Calculated properties

formula  space group  system  theory  remark  result  experimental value
TiIrCu₄  No. 216  +2.4% (001) biaxial strain  PET-OMat-S (machine-learned potential)  -  energy relative to the unstrained cell 12.51 meV/atom; mean in-plane stress, positive in tension 6.268 GPa  -
face-centered cubic Ag  -  -  EAM (force field)  -  longitudinal speed of sound in a polycrystal 3.707 km/s; transverse speed of sound in a polycrystal 1.688 km/s; elastic Debye temperature 219.9 K  longitudinal speed of sound 3.607 km/s (0.99 fine), transverse speed of sound 1.59 km/s (293 K, isotropic solid), Debye temperature 225 K (fcc, bulk value)
SrO₄  No. 10  -  PBEsol  doubtful: a missing or small moment may come from starting with too little spin, or none  formation energy -1.05 eV/atom  -
Mn5V3  Cmmm  -  MACE-MPA-0 (machine-learned potential)  -  lowest optical phonon at the zone centre (negative if imaginary) 151.5 cm⁻¹  -
Ga₆N₂P₃As  No. 156  -  r²SCAN  -  formation energy -0.31 eV/atom  -
MnTe  No. 119  -  PBEsol+SOC  -  largest spin moment on one atom 4.135 μB; largest orbital moment on one atom, in size 0.037 μB  MnTe (NiAs type, P63/mmc): ordered moment 5 μB (for Mn)
hexagonal TaSi₂  -  +1.5% (0001) biaxial strain  r²SCAN  -  lattice constant a 4.855 Å; lattice constant c 6.523 Å; density 8.872 g/cm³; mean distance to the nearest neighbour 2.567 Å; shortest distance from Ta to its first shell of neighbours 2.608 Å; longest distance from Ta to its first shell of neighbours 2.878 Å  unstrained TaSi2 (hexagonal, P6222): a = 4.783, c = 6.565 Å, density 9.14 g/cm³ (theoretical density)
Li2Al2SeS3  Amm2  P1 order with 50% unlike pairs  PET-OMAD-S (machine-learned potential)  -  formation energy -1.10 eV/atom  -
Al6Te2Se3S  P3m1  -2% biaxial strain in the (0001) plane  rev-vdW-DF2  -  theoretical smallest direct gap 1.271 eV  -
Bi₂TeO₆  No. 64  -  HSE06  -  onset of strong absorption (10 per μm) 3.657 eV; reflectance at 589 nm 17.73 %; refractive index at 589 nm 2.454; extinction coefficient at 589 nm 0.000; refractive index at 193 nm 2.705; extinction coefficient at 193 nm 1.250  -
W3ZrS7Te  P3m1  -0.8% biaxial strain in the (0001) plane  r²SCAN+D3(BJ)  -  lattice constant a 3.276 Å; lattice constant c 25.20 Å; density 7.054 g/cm³; mean distance to the nearest neighbour 2.468 Å; shortest distance from S to its first shell of neighbours 2.409 Å; longest distance from S to its first shell of neighbours 2.508 Å  -
Ag₅Al₄  No. 71  +1.2% (010) biaxial strain  PET-OMAD-S (machine-learned potential)  -  volume 16.3 Å³/atom  -
CBrN  No. 59  -  PBEsol+D3(BJ)-ATM  -  volume 21.0 Å³/atom  -
CaPdPO6  P312  -  HSE06  -  formation energy -1.54 eV/atom  -
TiTcPtAl  No. 216  -  sX-LDA  -  theoretical smallest direct gap 0.288 eV  -
ordered Mo₁.₅W₁.₅Si  No. 155  +1% (0001) biaxial strain  r²SCAN  -  strain normal to the (0001) plane -0.852 %  -
Cr₃NiN  No. 115  -  SevenNet-l3i5 (machine-learned potential)  doubtful  shear modulus (Hill average) 67.97 GPa; Young's modulus (Hill average) 192.3 GPa; elastic constant C11 545.1 GPa; elastic constant C12 289.5 GPa; elastic constant C44 43.27 GPa; highest zone-centre vibration of the computed cell 633.9 cm⁻¹  -
Cs₂MnF₄  No. 139  -  r²SCAN+rVV10  not the ground state  magnetic moment 0.71 μB/atom  -
Ca₂HfMoO₆  No. 225  -  SevenNet-0 (machine-learned potential)  -  volume 13.5 Å³/atom  -
RbBaHgBi  No. 216  -  optB88-vdW  -  electron effective mass 0.17 m_e  -
Mg₂Fe₃Ga  No. 166  -  TPSS  -  density of states within about 0.2 eV of the Fermi level 0.889 states/eV per atom; spin polarisation near the Fermi level -49.11 %; largest spin moment on one atom 2.289 μB  -
ordered Cr₃Sn₀.₅Si₀.₅  No. 147  -  HSE06  -  density of states within about 0.4 eV of the Fermi level 0.549 states/eV per atom  -
Ge₅Si₈C  No. 160  -3% (0001) biaxial strain  MACE-MPA-0 (machine-learned potential)  -  energy relative to the unstrained cell 20.53 meV/atom; mean in-plane stress, positive in tension -5.582 GPa  -
HfTa₃W₄  No. 123  -  BLYP  -  density of states within about 0.2 eV of the Fermi level 0.925 states/eV per atom  -
Li₃BiS₄  No. 139  -  LDA  doubtful: it includes the strain energy of another functional's geometry  formation energy -0.83 eV/atom  -
TiRhCoCu  No. 47  -  PBEsol+DMFT  -  largest lasting moment of a d shell in the paramagnet 0.492 μB; largest instantaneous moment of a d shell 1.591 μB; mass enhancement of the quasiparticles 1.622  -
ordered GeSe₀.₅Te₀.₅  -  freestanding sheet, -1.5% in-plane biaxial strain  PET-OMAD-S (machine-learned potential)  -  energy relative to the unstrained cell 3.479 meV/atom; mean in-plane stress, positive in tension -0.908 N/m  -
V₂MoTe₆  No. 187  -  r²SCAN+rVV10  -  formation energy -0.36 eV/atom  -
C4H4GaI3N2  P-1  -3.6% biaxial strain in the (010) plane, other dimensions held  HISS+SOC  -  theoretical band gap 3.48 eV  -
HgO  P3221  +0.75% biaxial strain in the (10-10) plane  vdW-DF-C09  -  theoretical smallest direct gap 0.623 eV  -
Fe₃Se₄  No. 12  uniaxially strained by -3% along [100], zero transverse strain  LAK  -  density of states within about 0.2 eV of the Fermi level 0.425 states/eV per atom; spin polarisation near the Fermi level -3.34 %; largest spin moment on one atom 2.195 μB  unstrained Fe3Se4 (monoclinic, pseudo NiAs type, C2/m): ordered moment 2.89 μB (powder, for Fe, 4.2 K, Fe(1) site, 2(c), neutron diffraction)
SrZrO₃  No. 62  +3% biaxial strain parallel to (100), zero out-of-plane strain  PBE0  -  theoretical band gap 5.77 eV  -